Simulation summary

Formula & Symmetry & Case & Theory & Remark & Result & experiment \\
\hline
AlAsO4 & P3121 & temperature: 300 & Boltzmann equation in the hybrid HSE06 & - & average κ$_{L}$ at 300 K (HSE06, BTE) 3.85 W/m·K; HSE06-BTE phonon thermal conductivity at 300 K, minimised over all directions 2.90 W/m·K; anisotropy factor κ$_{lat}$(max)/κ$_{lat}$(min) at T = 300 K from the BTE with the HSE06 hybrid functional 1.99; average phonon linewidth-to-frequency ratio at 300 K from the Boltzmann transport equation with HSE06 2.34 %; off-diagonal fraction κ$_{OD}$/κ$_{L}$ at 300 K from phonon Boltzmann transport at the HSE06 level 12.30 % & - \\
SrCa$_{3}$O$_{4}$ & Pm-3m & temperature: 300 & Boltzmann equation in the hybrid HSE06 & - & average κ$_{L}$ at 300 K (HSE06, BTE) 10.50 W/m·K; HSE06-BTE phonon thermal conductivity at 300 K, minimised over all directions 10.50 W/m·K; anisotropy factor κ$_{lat}$(max)/κ$_{lat}$(min) at T = 300 K from the BTE with the HSE06 hybrid functional 1.00; average phonon linewidth-to-frequency ratio at 300 K from the Boltzmann transport equation with HSE06 2.97 %; off-diagonal fraction κ$_{OD}$/κ$_{L}$ at 300 K from phonon Boltzmann transport at the HSE06 level 3.69 % & - \\
Er$_{4}$O$_{4}$S$_{3}$ & Amm2 & temperature: 300 & Boltzmann equation in the hybrid HSE06 & - & average κ$_{L}$ at 300 K (HSE06, BTE) 6.52 W/m·K; HSE06-BTE phonon thermal conductivity at 300 K, minimised over all directions 3.21 W/m·K; anisotropy factor κ$_{lat}$(max)/κ$_{lat}$(min) at T = 300 K from the BTE with the HSE06 hybrid functional 2.83; average phonon linewidth-to-frequency ratio at 300 K from the Boltzmann transport equation with HSE06 1.55 %; off-diagonal fraction κ$_{OD}$/κ$_{L}$ at 300 K from phonon Boltzmann transport at the HSE06 level 3.84 % & - \\
Cr2SnTeO8 & Cmmm & temperature: 300 & Boltzmann equation in the hybrid HSE06 & without scattering by spins & average κ$_{L}$ at 300 K (HSE06, BTE) 37.55 W/m·K; HSE06-BTE phonon thermal conductivity at 300 K, minimised over all directions 26.38 W/m·K; anisotropy factor κ$_{lat}$(max)/κ$_{lat}$(min) at T = 300 K from the BTE with the HSE06 hybrid functional 1.90 & - \\
Y$_{3}$GaO$_{6}$ & Cmc2$_{1}$ & temperature: 300 & Boltzmann equation in the hybrid HSE06 & - & average κ$_{L}$ at 300 K (HSE06, BTE) 4.79 W/m·K; HSE06-BTE phonon thermal conductivity at 300 K, minimised over all directions 3.50 W/m·K; anisotropy factor κ$_{lat}$(max)/κ$_{lat}$(min) at T = 300 K from the BTE with the HSE06 hybrid functional 1.78; average phonon linewidth-to-frequency ratio at 300 K from the Boltzmann transport equation with HSE06 2.00 %; off-diagonal fraction κ$_{OD}$/κ$_{L}$ at 300 K from phonon Boltzmann transport at the HSE06 level 9.60 % & - \\
InAlO$_{2}$ & R-3m & temperature: 300 & Boltzmann equation in the hybrid HSE06 & metallic, and in good metals electrons carry most of the heat; the lattice part leaves out scattering by electrons, so may be too high & average κ$_{L}$ at 300 K (HSE06, BTE) 35.48 W/m·K; HSE06-BTE phonon thermal conductivity at 300 K, minimised over all directions 24.60 W/m·K; anisotropy factor κ$_{lat}$(max)/κ$_{lat}$(min) at T = 300 K from the BTE with the HSE06 hybrid functional 1.66; average phonon linewidth-to-frequency ratio at 300 K from the Boltzmann transport equation with HSE06 1.02 %; off-diagonal fraction κ$_{OD}$/κ$_{L}$ at 300 K from phonon Boltzmann transport at the HSE06 level 0.52 % & - \\
Ca$_{3}$Al$_{2}$As$_{4}$ & C2/c & temperature: 300 & Boltzmann equation in the hybrid HSE06 & - & average κ$_{L}$ at 300 K (HSE06, BTE) 1.95 W/m·K; HSE06-BTE phonon thermal conductivity at 300 K, minimised over all directions 1.53 W/m·K; anisotropy factor κ$_{lat}$(max)/κ$_{lat}$(min) at T = 300 K from the BTE with the HSE06 hybrid functional 1.44; average phonon linewidth-to-frequency ratio at 300 K from the Boltzmann transport equation with HSE06 1.90 %; off-diagonal fraction κ$_{OD}$/κ$_{L}$ at 300 K from phonon Boltzmann transport at the HSE06 level 12.93 % & - \\
BaCa$_{2}$Y$_{6}$O$_{12}$ & P-6 & temperature: 300 & Boltzmann equation in the hybrid HSE06 & - & average κ$_{L}$ at 300 K (HSE06, BTE) 3.02 W/m·K; HSE06-BTE phonon thermal conductivity at 300 K, minimised over all directions 2.02 W/m·K; anisotropy factor κ$_{lat}$(max)/κ$_{lat}$(min) at T = 300 K from the BTE with the HSE06 hybrid functional 2.48; average phonon linewidth-to-frequency ratio at 300 K from the Boltzmann transport equation with HSE06 3.66 %; off-diagonal fraction κ$_{OD}$/κ$_{L}$ at 300 K from phonon Boltzmann transport at the HSE06 level 20.00 % & - \\
Al$_{4}$CO$_{4}$ & Cmc2$_{1}$ & temperature: 300 & Boltzmann equation in the hybrid HSE06 & - & average κ$_{L}$ at 300 K (HSE06, BTE) 48.55 W/m·K; HSE06-BTE phonon thermal conductivity at 300 K, minimised over all directions 37.91 W/m·K; anisotropy factor κ$_{lat}$(max)/κ$_{lat}$(min) at T = 300 K from the BTE with the HSE06 hybrid functional 1.60; average phonon linewidth-to-frequency ratio at 300 K from the Boltzmann transport equation with HSE06 0.39 %; off-diagonal fraction κ$_{OD}$/κ$_{L}$ at 300 K from phonon Boltzmann transport at the HSE06 level 0.50 % & - \\
HfVO$_{4}$ & C2/m & temperature: 300 & Boltzmann equation in the hybrid HSE06 & without scattering by spins & average κ$_{L}$ at 300 K (HSE06, BTE) 7.84 W/m·K; HSE06-BTE phonon thermal conductivity at 300 K, minimised over all directions 5.48 W/m·K; anisotropy factor κ$_{lat}$(max)/κ$_{lat}$(min) at T = 300 K from the BTE with the HSE06 hybrid functional 1.90 & - \\
rock-salt MnO & Fm-3m & temperature: 300 & Boltzmann equation in the hybrid HSE06 & without scattering by spins & average κ$_{L}$ at 300 K (HSE06, BTE) 12.82 W/m·K; HSE06-BTE phonon thermal conductivity at 300 K, minimised over all directions 12.82 W/m·K; anisotropy factor κ$_{lat}$(max)/κ$_{lat}$(min) at T = 300 K from the BTE with the HSE06 hybrid functional 1.00 & thermal conductivity = 11.8 W/(m K) (manganosite, 298 K) \\